First-principles data

At the PET-OMat-S (machine-learned potential) level, Pt6AuAs (Fm-3m) shows a wavenumber of the lowest-lying optical phonon at the Brillouin zone centre (negative if imaginary) of -91.54 cm⁻¹.

At the PET-OMAD-S (machine-learned potential) level, hcp Al (P63/mmc) (+3.6% shear strain between [1-100] and [0001]) shows a wavenumber of the lowest-lying optical phonon at the Brillouin zone centre (negative if imaginary) of 136.8 cm⁻¹.

According to MACE-MPA-0 (machine-learned potential), BaHfAs2O8 (C2/m) has a wavenumber of the lowest-lying optical phonon at the Brillouin zone centre (negative if imaginary) of 11.07 cm⁻¹.

According to DFT (PBEsol), Nb2C (P-3m1) (uniaxial strain ε = -3.6% along [0001]) has a wavenumber of the lowest-lying optical phonon at the Brillouin zone centre (negative if imaginary) of 159.9 cm⁻¹.

At the DFT (PBEsol) level, omega-Fe (P6/mmm) (remark: doubtful) shows a wavenumber of the lowest-lying optical phonon at the Brillouin zone centre (negative if imaginary) of 139.6 cm⁻¹.

At the r²SCAN+D3(BJ)-ATM level, BaLu2O4 (Fd-3m) shows a wavenumber of the lowest-lying optical phonon at the Brillouin zone centre (negative if imaginary) of 84.94 cm⁻¹, a relative permittivity ε_r (electronic contribution, averaged over directions) of 3.785, a mean long-wavelength refractive index of 1.946 and a birefringence (n_e − n_o) of 0.000.

According to GFN1-xTB (tight binding), NbS2 (R-3m) has a wavenumber of the lowest-lying optical phonon at the Brillouin zone centre (negative if imaginary) of 158.4 cm⁻¹.

At the DFT (PBEsol) level, Cd2Hg2SeS2Te (Pm) shows a wavenumber of the lowest-lying optical phonon at the Brillouin zone centre (negative if imaginary) of 16.39 cm⁻¹.

According to MACE-MPA-0+D3(BJ) (machine-learned potential), TiZrSnS6 (Cm) (+0.8% (001) biaxial strain) has a wavenumber of the lowest-lying optical phonon at the Brillouin zone centre (negative if imaginary) of -64.58 cm⁻¹.

At the DFT (PBEsol) level, gurimite (Ba3V2O8) (+1.5% [1-100] uniaxial strain, lateral dimensions fixed) shows a wavenumber of the lowest-lying optical phonon at the Brillouin zone centre (negative if imaginary) of 24.53 cm⁻¹, a relative permittivity ε_r (electronic contribution, averaged over directions) of 3.996 and a mean long-wavelength refractive index of 1.999.

According to DFT (PBEsol), BaCaSbBr (R-3m) has a wavenumber of the lowest-lying optical phonon at the Brillouin zone centre (negative if imaginary) of 42.63 cm⁻¹, a relative permittivity ε_r (electronic contribution, averaged over directions) of 5.881, a direction-averaged lattice contribution to the thermal conductivity at room temperature of 1.399 W/mK, a κ_L perpendicular to c at room temperature of 1.362 W/mK, a c-axis component of the lattice thermal conductivity tensor at room temperature of 1.474 W/mK and a mean κ_lat of the monoisotopic crystal at room temperature of 1.403 W/mK.

At the DFT (PBEsol) level, Ba2Bi2O2Te3 (C2/m) (at the lattice parameters of Ba2Bi2O2Se3) shows a wavenumber of the lowest-lying optical phonon at the Brillouin zone centre (negative if imaginary) of 57.89 cm⁻¹.

According to vdW-DF3-opt2, Rb2Ag2SeTe (P-6m2) (-2% (10-10) biaxial strain) has a wavenumber of the lowest-lying optical phonon at the Brillouin zone centre (negative if imaginary) of 42.51 cm⁻¹.

At the vdW-DF level, Al2CO (R-3m) shows a wavenumber of the lowest-lying optical phonon at the Brillouin zone centre (negative if imaginary) of 140.8 cm⁻¹.

According to r2SCAN meta-GGA, Li4OBr2 (I4/mmm) has a wavenumber of the lowest-lying optical phonon at the Brillouin zone centre (negative if imaginary) of 89.09 cm⁻¹.

According to DFT (PBEsol), Pb2MgSnTe4 (R3m) (+1% (11-20) biaxial strain) has a wavenumber of the lowest-lying optical phonon at the Brillouin zone centre (negative if imaginary) of 40.94 cm⁻¹.

At the rVV10 level, F (R-3m) (at 4 GPa) shows a wavenumber of the lowest-lying optical phonon at the Brillouin zone centre (negative if imaginary) of 62.18 cm⁻¹.

According to DFT (PBEsol), Ba6InGaO10 (I-42m) has a wavenumber of the lowest-lying optical phonon at the Brillouin zone centre (negative if imaginary) of -43.63 cm⁻¹.

At the r2SCAN meta-GGA level, K4SeSO6 (P3m1) shows a wavenumber of the lowest-lying optical phonon at the Brillouin zone centre (negative if imaginary) of -62.62 cm⁻¹, a relative permittivity ε_r (electronic contribution, averaged over directions) of 2.456, a mean long-wavelength refractive index of 1.567 and a birefringence (n_e − n_o) of -0.044.

According to PET-OMAD-S (machine-learned potential), ScTaO4 (I4_1/amd) has a wavenumber of the lowest-lying optical phonon at the Brillouin zone centre (negative if imaginary) of -96.09 cm⁻¹.

At the GFN1-xTB (tight binding) level, WC-type ZrSe (P-6m2) shows a wavenumber of the lowest-lying optical phonon at the Brillouin zone centre (negative if imaginary) of 129.3 cm⁻¹.

According to EAM (force field), Fe2Pd3Cu (P4/mmm) has a wavenumber of the lowest-lying optical phonon at the Brillouin zone centre (negative if imaginary) of 76.79 cm⁻¹.

According to r2SCAN meta-GGA, Zr2N2Te (P63/mmc) (+2% biaxial strain in the (0001) plane, other dimensions held) has a wavenumber of the lowest-lying optical phonon at the Brillouin zone centre (negative if imaginary) of 63.33 cm⁻¹.

At the DFT (PBEsol) level, YNiGe (P4/nmm) shows a wavenumber of the lowest-lying optical phonon at the Brillouin zone centre (negative if imaginary) of 82.67 cm⁻¹, a ρ_ph(300 K) in the ab plane of 69.70 μΩ cm, a c-axis electron-phonon resistivity at room temperature of 96.53 μΩ cm, an electron-phonon coupling strength λ of 0.695 and a mean free path l_e of conduction electrons at room temperature of 2.463 nm.

At the r2SCAN meta-GGA level, Co2ZnSn (Fm-3m) shows a wavenumber of the lowest-lying optical phonon at the Brillouin zone centre (negative if imaginary) of 182.6 cm⁻¹.

At the r2SCAN meta-GGA level, CsTlTeSe4 (Cm) shows a wavenumber of the lowest-lying optical phonon at the Brillouin zone centre (negative if imaginary) of 25.31 cm⁻¹.

According to DFT (PBEsol), Rh2Sn3Pb (Fmm2) (at 6 GPa) has a wavenumber of the lowest-lying optical phonon at the Brillouin zone centre (negative if imaginary) of 89.66 cm⁻¹.

According to EAM (force field), Ti4Ni3 (P6/mmm) has a wavenumber of the lowest-lying optical phonon at the Brillouin zone centre (negative if imaginary) of 105.3 cm⁻¹.

At the r2SCAN meta-GGA level, Na3Hg2In3Te8 (P-4) shows a wavenumber of the lowest-lying optical phonon at the Brillouin zone centre (negative if imaginary) of 11.07 cm⁻¹.

At the SevenNet-0 (machine-learned potential) level, CoPt8 (I4/mmm) (biaxially strained by +1.5% in the (001) plane, cell otherwise fixed) shows a wavenumber of the lowest-lying optical phonon at the Brillouin zone centre (negative if imaginary) of 37.72 cm⁻¹.

According to CHGNet 0.3.0 (machine-learned potential), SrNiSi (P4/nmm) (-1% (001) biaxial strain) (remark: doubtful: it relaxed to a cell whose proportions differ from the given one's by over 8%) has a wavenumber of the lowest-lying optical phonon at the Brillouin zone centre (negative if imaginary) of -32.98 cm⁻¹.

According to DFT (PBEsol), ZrIrAuAl (F-43m) has a wavenumber of the lowest-lying optical phonon at the Brillouin zone centre (negative if imaginary) of 29.95 cm⁻¹.